Simulation summary

We ran r²SCAN+SOC on orthorhombic CdZn4Te4Se (No. 44) and found that its ni(900 K) is 3.3e+15 cm^-3.
We ran HSE06+SOC on hexagonal SrCuAs (No. 194) and found that its ni(300 K) is 1.3e+15 cm^-3, its ni(600 K) is 4.5e+17 cm^-3 and its ni(900 K) is 4.4e+18 cm^-3.
We ran r²SCAN+SOC on trigonal BaSr2Sb2 (No. 164) (remark: The undoped crystal's own electrons and holes change the coefficient by 10 μV/K or more up to 10¹⁸ per cm³ at 900 K, and the second set's often at heavier doping and lower temperature too. Those values hang on the gap, and on giving electrons and holes the same relaxation time. r2SCAN usually makes a gap too narrow. HSE06 gives these bands a gap of 1.58 eV) and found that its ni(900 K) is 5e+16 cm^-3.
We ran r²SCAN+SOC on orthorhombic BaIn2 (No. 74) (remark: The undoped crystal's own electrons and holes change the coefficient by 10 μV/K or more up to 10²¹ per cm³ at 300 K, up to 10²¹ at 600 K and up to 10²¹ at 900 K, and the second set's often at heavier doping and lower temperature too. Those values hang on the overlap, and on giving electrons and holes the same relaxation time. r2SCAN can close a real gap. HSE06 gives these bands no gap) and found that its ni(300 K) is 3.7e+20 cm^-3, its ni(600 K) is 4.1e+20 cm^-3 and its ni(900 K) is 4.8e+20 cm^-3.
When triclinic BaNpO4(OH)·H2O (No. 2) is calculated with r²SCAN+SOC (remark: The undoped crystal's own electrons and holes change the coefficient by 10 μV/K or more up to 10¹⁸ per cm³ at 900 K, and the second set's often at heavier doping and lower temperature too. Those values hang on the gap, and on giving electrons and holes the same relaxation time. r2SCAN usually makes a gap too narrow. HSE06 gives these bands a gap of 3.18 eV; The holes are so heavy that they may hop rather than move in bands, which the calculation assumes), the ni(900 K) is 6.1e+17 cm^-3.
We ran r²SCAN+SOC on AuAlTe (C2/m) (remark: The undoped crystal's own electrons and holes change the coefficient by 10 μV/K or more up to 10²⁰ per cm³ at 300 K, up to 10²⁰ at 600 K and up to 10²⁰ at 900 K, and the second set's often at heavier doping and lower temperature too. Those values, of which some even have their sign reversed, hang on the overlap, and on giving electrons and holes the same relaxation time. r2SCAN can close a real gap. HSE06 gives these bands no gap) and found that its ni(300 K) is 2.3e+20 cm^-3, its ni(600 K) is 2.5e+20 cm^-3 and its ni(900 K) is 3e+20 cm^-3.
When monoclinic KLaPdO3 (No. 12) is calculated with r²SCAN+SOC (remark: The undoped crystal's own electrons and holes change the coefficient by 10 μV/K or more up to 10¹⁹ per cm³ at 600 K and up to 10²⁰ at 900 K, and the second set's often at heavier doping and lower temperature too. Those values, of which some even have their sign reversed, hang on the gap, and on giving electrons and holes the same relaxation time. r2SCAN usually makes a gap too narrow. HSE06 gives these bands a gap of 2.19 eV), the ni(600 K) is 5.3e+17 cm^-3 and the ni(900 K) is 8.3e+18 cm^-3.
When orthorhombic NbFeP (No. 62) is calculated with r²SCAN+SOC (remark: The undoped crystal's own electrons and holes change the coefficient by 10 μV/K or more up to 10²¹ per cm³ at 300 K, up to 10²¹ at 600 K and up to 10²¹ at 900 K, and the second set's often at heavier doping and lower temperature too. Those values, of which some even have their sign reversed, hang on the overlap, and on giving electrons and holes the same relaxation time. r2SCAN can close a real gap), the ni(300 K) is 1.1e+21 cm^-3, the ni(600 K) is 1.3e+21 cm^-3 and the ni(900 K) is 1.6e+21 cm^-3.
When arsenopyrite-type RuSbTe (No. 14) is calculated with r²SCAN+SOC (remark: The undoped crystal's own electrons and holes change the coefficient by 10 μV/K or more up to 10¹⁸ per cm³ at 600 K and up to 10¹⁹ at 900 K, and the second set's often at heavier doping and lower temperature too. Those values hang on the gap, and on giving electrons and holes the same relaxation time. r2SCAN usually makes a gap too narrow. HSE06 gives these bands a gap of 1.05 eV), the ni(600 K) is 3e+17 cm^-3 and the ni(900 K) is 5.9e+18 cm^-3.
When trigonal WSeS (No. 164) is calculated with r²SCAN+SOC (remark: The undoped crystal's own electrons and holes change the coefficient by 10 μV/K or more up to 10¹⁸ per cm³ at 600 K and up to 10¹⁹ at 900 K, and the second set's often at heavier doping and lower temperature too. Those values hang on the gap, and on giving electrons and holes the same relaxation time. r2SCAN usually makes a gap too narrow. HSE06 gives these bands a gap of 0.96 eV), the ni(600 K) is 8.1e+16 cm^-3 and the ni(900 K) is 1.5e+18 cm^-3.
When alpha-SnO (No. 129) is calculated with r²SCAN+SOC (remark: The undoped crystal's own electrons and holes change the coefficient by 10 μV/K or more up to 10²⁰ per cm³ at 300 K, up to 10²⁰ at 600 K and up to 10²⁰ at 900 K, and the second set's often at heavier doping and lower temperature too. Those values, of which some even have their sign reversed, hang on the gap, and on giving electrons and holes the same relaxation time. r2SCAN usually makes a gap too narrow. HSE06 gives these bands a gap of 0.27 eV), the ni(300 K) is 9.3e+18 cm^-3, the ni(600 K) is 3.3e+19 cm^-3 and the ni(900 K) is 6.3e+19 cm^-3.
When orthorhombic SrCaMgAs2 (No. 36) is calculated with HSE06+SOC, the ni(900 K) is 3.5e+15 cm^-3.
When AgCu2NbSe4 (P-42m) is calculated with r²SCAN+SOC, the ni(900 K) is 3.1e+16 cm^-3.
When monoclinic GaAlTe3 (No. 9) is calculated with r²SCAN+SOC (remark: The undoped crystal's own electrons and holes change the coefficient by 10 μV/K or more up to 10¹⁸ per cm³ at 900 K, and the second set's often at heavier doping and lower temperature too. Those values hang on the gap, and on giving electrons and holes the same relaxation time. r2SCAN usually makes a gap too narrow. HSE06 gives these bands a gap of 1.23 eV), the ni(600 K) is 7.7e+15 cm^-3 and the ni(900 K) is 2.9e+17 cm^-3.
We ran r²SCAN+SOC on rhombohedral ordered Mg0.8Hg0.2S (No. 160) and found that its ni(900 K) is 1.5e+15 cm^-3.
We ran r²SCAN+SOC on BaAgScSe2S (Cmcm) and found that its ni(600 K) is 3.1e+14 cm^-3 and its ni(900 K) is 4.1e+16 cm^-3.